TiO2 with an amorphous structure, reaction Ti-O + H2 → Ti-H + H-O of one molecule with one Ti-O bond, in the product state for one representative 1.92 Å Ti–O bond, attacked Ti initially coordinated by 6 O, leaving O by 3 Ti at 97° and 155° to that bond | r²SCAN+rVV10 (remark: a learned potential made the glass; reducing the cations instead may be far more favourable; the attacked bond doesn't fully break) | distance of the departing oxygen atom from the attacked titanium atom: 2.06 Å | distance of the molecule's attacking hydrogen atom from the attacked titanium atom: 1.69 Å | interatomic distance between the reacting molecule's attacking H and the migrating H: 3.11 Å | distance between the leaving O and the transferred H: 0.98 Å